Computed values

[vdW-DF2] BaSrAl4S8 (#21): directional harmonic mean hole mass ⟨1/m_h*⟩⁻¹ = 1.019 mₑ, mixing enthalpy with respect to Cccm BaAl2S4 and Cccm SrAl2S4 = 1.975 meV per atom
[r2SCAN] Y4N2STe2 (#12): directional harmonic mean hole mass ⟨1/m_h*⟩⁻¹ = 0.385 mₑ
[WC] In2AlAs3 (#20): directional harmonic mean hole mass ⟨1/m_h*⟩⁻¹ = 0.086 mₑ
[PBEsol] LiLuS2 (#141): directional harmonic mean hole mass ⟨1/m_h*⟩⁻¹ = 0.504 mₑ, Hill-averaged shear modulus G_H = 43.93 GPa, E_VRH = 106.8 GPa, stiffness matrix element C11 = 176.7 GPa, stiffness matrix element C12 = 30.77 GPa